First-principles data

According to r2SCAN, vacancy-mediated migration of vanadium in ZrB$_{2}$ (P6/mmm) (replacing zirconium, with a zirconium-site vacancy as its partner) has a q$_{Bader}$(V) at the transition state of 1.04 e, a μ(V) at the transition state of 0.35 μB, a saddle-point relaxation volume of -3.8 Å^3, a nearest vanadium-boron distance at the transition state of 2.36 Å and a nearest vanadium-zirconium distance at the transition state of 2.60 Å.
At the r2SCAN level, substitutional V on the Ta site in amorphous TaB$_{2}$ (mean of the per-site values) (remark: a learned potential made the glass) shows a Q$_{B}$(V) of 1.20 e, a volume enclosed by the zero-flux surfaces around V of 9.4 Å^3, a magnetic moment on V of 0.2 μB and a d$_{min}$(V–X), X = any neighbouring atom of 2.13 Å.
At the r2SCAN level, substitutional V on the Mo site in amorphous Mo$_{2}$C (mean of the per-site values) (remark: a learned potential made the glass) shows a Q$_{B}$(V) of 0.98 e, a volume enclosed by the zero-flux surfaces around V of 10.0 Å^3, a magnetic moment on V of 0 μB and a d$_{min}$(V–X), X = any neighbouring atom of 2.11 Å.